First-principles data

Compound & System & Functional & Remark & Result \\
\hline
amorphous In-Ga-Zn oxide (In:Ga:Zn = 1:3:6) & Zn atom (bonded to 4 O; 2.59 Å from the defect) at interstitial H (charge +1; as a hydroxyl; nearest metals Ga at 2.4 Å, Ga at 2.5 Å, Zn at 2.6 Å, Zn at 2.7 Å and Ga at 2.9 Å) & LAK on r²SCAN geometries & such values missed their lab check; a learned potential made the glass & electric quadrupole interaction constant C_Q(⁶⁷Zn) -15.5 MHz \\
a-GaZnO (Ga:Zn = 1:2) & Zn atom (bonded to 4 O; 3.60 Å from the defect) at an O vacancy with one H 3.9 Å away (charge -1; as H on metal; the missing O was bonded to 1 Ga and 3 Zn; the metals nearest to the vacant site are Zn at 1.5 Å, Zn at 1.6 Å, Zn at 1.8 Å, Zn at 2.0 Å and Zn at 3.3 Å) & HSE06 on r²SCAN geometries & such values missed their lab check; a learned potential made the glass; metals trap two of the electrons, and in HSE06 such forms are almost never as stable as charge +1 & electric quadrupole interaction constant C_Q(⁶⁷Zn) -22.9 MHz \\
a-InZnO (In:Zn = 1:2) & Zn atom (bonded to 5 O; 3.69 Å from the defect) at an O vacancy with one H 2.6 Å away (charge -1; as H on metal; the missing O was bonded to 2 In and 1 Zn; the metals nearest to the vacant site are Zn at 1.7 Å, In at 1.7 Å, In at 1.9 Å, In at 3.2 Å and Zn at 3.7 Å) & DFT (r2SCAN) & such values missed their lab check; a learned potential made the glass; metals trap two of the electrons, and in HSE06 such forms are almost never as stable as charge +1; the sign means little, as η is near 1 & electric quadrupole interaction constant C_Q(⁶⁷Zn) 24.5 MHz; η (EFG) 0.91 \\
amorphous InGaZnO_x (In/Ga/Zn molar ratio 1/1/2) & Zn atom (bonded to 4 O at 1.90 to 2.05 Å) (the higher in coupling of 2 such), pristine structure from quench run 7 & LAK on r²SCAN geometries & such values missed their lab check; a learned potential made the glass & electric quadrupole interaction constant C_Q(⁶⁷Zn) 20.6 MHz \\
amorphous In-Zn oxide (In:Zn = 1:5) & Zn atom (bonded to 4 O; 3.89 Å from the defect) at interstitial H (charge -1; as H on metal; nearest metals Zn at 1.7 Å, Zn at 1.7 Å, Zn at 1.7 Å, Zn at 3.3 Å and Zn at 3.4 Å) & HSE06 on r²SCAN geometries & such values missed their lab check; a learned potential made the glass; usually not the lowest form at this charge & electric quadrupole interaction constant C_Q(⁶⁷Zn) -19.1 MHz \\
a-InZnO (In:Zn = 2:1) & Zn atom (with a share of the trapped electrons; neighbours O at 1.90, 2.07 and 2.13 Å; nearest metal In at 2.56 Å; 3.78 Å from the defect) at interstitial H (charge -1; as a hydroxyl; nearest metals Zn at 2.5 Å, Zn at 2.7 Å, In at 2.7 Å, In at 3.0 Å and In at 3.0 Å) & HSE06 on r²SCAN geometries & such values missed their lab check; a learned potential made the glass; the structure isn't a minimum in HSE06; it may ionize in a larger cell; metals trap two of the electrons, and in HSE06 such forms are almost never as stable as charge +1; includes a lasting rearrangement of the glass; the sign means little, as η is near 1 & electric quadrupole interaction constant C_Q(⁶⁷Zn) -21.0 MHz; η (EFG) 0.96 \\
amorphous InGaZnO_x (In/Ga/Zn molar ratio 5/1/3) & Zn atom (bonded to 4 O; 2.58 Å from the defect) at interstitial H (charge -1; as a hydroxyl; nearest metals Zn at 2.6 Å, In at 2.6 Å, Ga at 2.6 Å, Zn at 2.6 Å and Ga at 2.7 Å) & HSE06 on r²SCAN geometries & such values missed their lab check; a learned potential made the glass; it may ionize in a larger cell; metals trap two of the electrons, and in HSE06 such forms are almost never as stable as charge +1; includes a lasting rearrangement of the glass & electric quadrupole interaction constant C_Q(⁶⁷Zn) 15.0 MHz \\
amorphous InGaZnO_x (In/Ga/Zn molar ratio 1/1/4) & Zn atom (bonded to 4 O at 1.99 to 2.08 Å), pristine structure from quench run 6 & r²SCAN with semicore states & such values missed their lab check; a learned potential made the glass & electric quadrupole interaction constant C_Q(⁶⁷Zn) 11.3 MHz \\